crystal  space group  system  theory  remark  result
second transition state in the aqueous oxidation of the Ge-S bond of GeH2(OH)-SGeH3 (a cluster model of GeS2) by Br2  -  3 further explicit waters, etchant at 1 mol/L, multistep oxidation; at this point: Ge-O forms and Ge-S breaks  B3LYP-D4/C-PCM  the vibrations don't confirm a saddle  Ge-S distance (bond to the leaving group) 2.333 Å; magnitude of the imaginary frequency 25 cm-1; Ge-O distance (forming bond) 3.408 Å; angle between the forming bond and the bond to the leaving group 168 degrees
otherwise H-covered Ge(110)  -  reaction Si4H10(g) → Si2H5* + Si2H5* (dissociative adsorption) at two bonded surface atoms (bare Ge and bare Ge), 1.36 nm² cell  transition-state theory on rev-vdW-DF2//r2SCAN+rVV10  r2SCAN+rVV10 missed its lab check on barriers  log10 of the rate constant of crossing the barrier in s⁻¹ (from the adsorbed state, 300 °C) 5.1; log10 of the rate constant of crossing the barrier in s⁻¹ (from the adsorbed state, 400 °C) 6.2; log10 of the rate constant of crossing the barrier in s⁻¹ (from the adsorbed state, 500 °C) 7.0
bare TiN(100)  -  bis(ethylbenzene)molybdenum adsorbed on a full inhibitor layer of ethanol (bound by EtOH → C2H5O* + ½ H2; 6.7 per nm²), less one molecule per cell,, 1.78 nm² cell  rev-vdW-DF2//r2SCAN+rVV10  not checked against measurements  molecular adsorption energy (negative if bound) -0.74 eV
YAG (Y3Al5O12)  Ia-3d  Ta on Y's site  r2SCAN with HSE06 band edges  spin-orbit coupling matters here, and is left out; less sure for a partly filled d or f shell; the carriers may be the host's own; a charge may not be stable; the host's gap may be too narrow  transition level above valence band (0/-1) 6.08 eV; transition level below conduction band (0/-1) 0.17 eV
the gas-phase dissociative ionization e⁻ + SiEtF3 → SiF3⁺ + C2H5 + 2 e⁻  -  -  B2GP-PLYP-D3(BJ)//ωB97X-D3(BJ)  not checked against measurements  thermochemical threshold energy at 0 K 13.20 eV
an isolated pair of neutral Al and Cu atoms  -  lowest electronic state found, the interaction energy over the bare nuclei's repulsion  scalar-relativistic r2SCAN  not checked against measurements  screening function (1.8 Å apart) -0.000251; screening function (2 Å apart) -0.000742
zinc-blende aluminium antimonide  -  Cr at an interstitial site (Cr_{i})  DD-RSH-CAM  the guest may have taken a host atom's site  distance from the Cr atom to its nearest neighbour, Al (charge -1) 2.58 Å
interstitial O at the tetragonal MoSi2(110)/N-terminated TiN(111) interface  -  most stable site, one solute atom per 0.71 nm², matched at 4:9 surface cells, rotated by 0.1°, TiN strained by 0.9% and 0.6%  DFT-r2SCAN  an idealized interface, with no sites tried inside the TiN  shortest O-Si distance from the solute 1.78 Å; shortest O-Mo distance from the solute 2.15 Å; Bader charge of the O solute -1.55 e; Voronoi volume of the O solute 10.3 Å³
the gas-phase dissociation P(vinyl) → P + C2H3  -  -  r2SCAN-D4//ωB97X-D3(BJ)  not checked against measurements  bond dissociation energy at 0 K 3.48 eV
aqueous-phase scission of the silicon–oxygen bond in Si(OH)3-OSi(OSiH3)3 (a molecular model for SiO2) by the F⁻ ion  -  3 further explicit waters, etchant at 1 mol/L, associative path  PBE0-D3(BJ)/SMD//B3LYP-D4  this method missed its lab check  Gibbs energy of the reactant complex relative to the separated reactants (25 °C) 5.4 kJ/mol; Gibbs energy of the first transition state relative to the separated reactants (Si-F forms, 25 °C) 35.6 kJ/mol; Gibbs energy of the intermediate relative to the separated reactants (adduct, 25 °C) 20.6 kJ/mol; Gibbs energy of the second transition state relative to the separated reactants (Si-O breaks, 25 °C) 45.9 kJ/mol; Gibbs energy of the product complex relative to the separated reactants (25 °C) 26.1 kJ/mol
an O vacancy in amorphous In-Zn oxide (In:Zn = 5:1)  -  mean over samples  HSE06 (relaxed in HSE06)  a learned potential made the glass; not checked against measurements; the RPA puts such levels lower in energy; some of its traps are shallow in r2SCAN, and may ionise in a larger cell  transition level below conduction band (+2/0, between each charge's most stable site) -0.59 eV
vacuum-separated Hf0.5Zr0.5O2 (-111) slab containing 5 cation layers and constructed from the monoclinic structure (space group P21/c)  -  Hf and Zr in alternate planes, at +3% biaxial strain, bare  r2SCAN+rVV10  not checked against measurements; the k-mesh can miss a band edge  ionisation energy (mean of both faces) 6.71 eV; electron affinity (mean of both faces) 2.67 eV; theoretical band gap (counting any surface states) 4.05 eV
gas-phase dissociative electron attachment e⁻ + AlMe2(OSiH3) → AlMe2⁻ + SiH3O  -  -  r2SCAN-D4//ωB97X-D3(BJ)  not checked against measurements  thermochemical threshold energy at 0 K 4.92 eV
amorphous InGaZnO4  -  O atom (neighbours Ga at 1.85 Å (which has 5 O), In at 2.08 Å (4 O), In at 2.10 Å (6 O); 3.79 Å from the defect) at an O vacancy (charge 0; the missing O was bonded to 3 In and 1 Ga; nearest metals In at 1.9 Å, In at 2.0 Å, In at 2.5 Å, Ga at 2.5 Å and Ga at 2.9 Å), 1 eV broadening, energy scale calibrated to ZnO's measured peak  r2SCAN with half a core hole  not checked against measurements; a learned potential made the glass  peak cross-section of the O K-edge absorption (1st of 3 peaks) 1.33 Mb; peak cross-section of the O K-edge absorption (2nd of 3 peaks) 0.70 Mb; peak cross-section of the O K-edge absorption (3rd of 3 peaks) 0.63 Mb
low quartz (silicon(IV) oxide)  -  Y dopant on a Si site (Y_{Si}), in its lowest form at each charge  DD-r2SCAN  the supercell may bias an open shell's anisotropy; not checked against measurements  lowest principal value of the elastic dipole (positive if it expands the crystal) (charge 0) -2.3 eV; middle principal value of the elastic dipole (positive if it expands the crystal) (charge 0) 3.1 eV; highest principal value of the elastic dipole (positive if it expands the crystal) (charge 0) 13.1 eV
NiSi2 (nickel disilicide)  Fm-3m, cubic  freestanding 2.18 nm thick membrane with (111) surface orientation, made, 21 atomic layers, both faces Si-terminated and cut 0.78 Å above the next Ni layer, 300 K, current along [10-1]  PBEsol on rescaled r2SCAN geometries  not checked against measurements  ballistic conductance per width 14.5 G₀/nm; ballistic conductance per cross-sectional area 0.514 ×10¹⁵ S/m²; ratio to the bulk's ballistic conductance per area 0.881; ratio to the bulk's conductivity (at the same constant relaxation time) 0.679
the gas-phase dissociative electron attachment e⁻ + BuPO3H2 → CH3CH2CH2CH2P(O)OH + OH⁻  -  parent molecule: butylphosphonic acid  PBE0-D3(BJ)//ωB97X-D3(BJ)  not checked against measurements  thermochemical threshold energy at 0 K 3.34 eV
aluminum- and silicon-doped HfO2 in the nonpolar Pbcn o-phase (6.25% and 3.12% of cation sites, respectively) with a compensating oxygen deficiency of 1.56% of the O sites  -  stress-free, one quasi-random Hf29Al2SiO63 cell  r2SCAN+rVV10  -  effective coordination number of Al 5.4; mean bond length of Al 1.898 Å; effective coordination number of Hf 5.7; mean bond length of Hf 2.077 Å; effective coordination number of Si 5.8; mean bond length of Si 1.819 Å
polar orthorhombic ZrO2 (space group 29) with cation-site Sr at 6.25% and compensating O vacancies on 3.12% of the O sublattice  -  stress-free, one quasi-random Zr30Sr2O62 cell  DFT-PBEsol  -  mean static permittivity (at fixed strain) 26.8; static permittivity along the long axis a (at fixed strain) 23.4; static permittivity along b (at fixed strain) 27.5; static permittivity along the polar axis c (at fixed strain) 29.6
amorphous mixed oxide of indium, gallium and zinc in the atomic proportions 1:1:4  -  O atom (bonded to 4 Zn; 3.47 Å from the defect) at an O vacancy (charge 0; the missing O was bonded to 4 Zn; nearest metals Zn at 1.7 Å, Zn at 1.9 Å, Zn at 1.9 Å, Zn at 3.0 Å and In at 3.4 Å)  DFT-r2SCAN  not checked against measurements; a learned potential made the glass; with the core hole its sign may differ  initial-state O 1s binding-energy shift (relative to its element's mean in the defect-free film) -0.02 eV; initial-state O 1s binding-energy shift (relative to the same atom without the defect) -0.15 eV
H at the Σ3 (112)[1-10] symmetric tilt grain boundary in fcc Ir  -  one solute atom per 0.72 nm²  RPBE  only its sign in r2SCAN was checked against measurements  Rice-Wang change in the work of separation per solute atom (negative if embrittling) (solute left where the cleavage finds it) -0.93 eV
Mn diffusion along the Σ9 (221)[1-10] symmetric tilt grain boundary in fcc Cu  -  -  DFT-PBEsol  the same calculation in r2SCAN missed its lab check  energy of the substitutional Mn above the most stable state of Mn there 0.00 eV; energy of the pair of substitutional Mn and a vacancy on Cu sites above the most stable state of Mn there 0.37 eV; energy of the Mn interstitial or interstitialcy above the most stable state of Mn there 0.92 eV
gaseous InCl(NEt2)  -  name: chloro(diethylamido)indium  B2GP-PLYP-D3(BJ)//ωB97X-D3(BJ)  not checked against measurements  vertical ionization energy 8.36 eV; vertical electron affinity 1.47 eV; adiabatic electron affinity 2.47 eV; anion vertical detachment energy 3.09 eV
clean (110) surface of tungsten  -  reaction C4H9* + H2O → C4H10 + OH* at a full inhibitor layer of butanethiol (bound by BuSH → C4H9* + S* + ½ H2; 2.7 per nm²), 1.48 nm² cell, gas at 10 Pa  transition-state theory on optB88-vdW//r2SCAN+rVV10  r2SCAN+rVV10 missed its lab check on layers' densities and losses  log10 of the reverse rate constant in s⁻¹ (250 °C) -2.1; Arrhenius activation energy of desorption of the gaseous product (250 °C) 0.49 eV; log10 of the rate constant of desorption of the gaseous product in s⁻¹ (250 °C) 11.3; log10 of the reaction probability per collision (250 °C) -6.6